Crystal	Symmetry	Functional	Result
CdS	No. 160	r2SCAN+rVV10	average net Bader charge per Cd atom 0.93 e; average net Bader charge per S atom -0.93 e
CaLa2In3Te6	C2/m	r2SCAN+rVV10	average net Bader charge per Ca atom 1.45 e; average net Bader charge per La atom 1.68 e; average net Bader charge per In atom 0.60 e; average net Bader charge per Te atom -1.10 e
Zr3In	Pm-3m	r²SCAN	average net Bader charge per Zr atom 0.50 e; average net Bader charge per In atom -1.49 e
C22H24N2O18	No. 2	r2SCAN+rVV10	average net Bader charge per C atom 0.65 e; average net Bader charge per H atom 0.43 e; average net Bader charge per O atom -1.25 e; average net Bader charge per N atom -1.18 e
C6H28As4N2O20Zn4	No. 2	r2SCAN+rVV10	average net Bader charge per N atom -1.10 e; average net Bader charge per H atom 0.31 e; average net Bader charge per Zn atom 1.43 e; average net Bader charge per C atom 0.25 e; average net Bader charge per As atom 2.83 e; average net Bader charge per O atom -1.26 e
MnLaC2	No. 38	r²SCAN	average net Bader charge per La atom 1.61 e; average net Bader charge per Mn atom 0.62 e; average net Bader charge per C atom -1.11 e
Ag3RhCl6	P21/c	r²SCAN	average net Bader charge per Ag atom 0.65 e; average net Bader charge per Rh atom 1.01 e; average net Bader charge per Cl atom -0.49 e
NH4PdCl3	No. 115	r²SCAN	average net Bader charge per N atom -1.13 e; average net Bader charge per H atom 0.49 e; average net Bader charge per Pd atom 0.81 e; average net Bader charge per Cl atom -0.55 e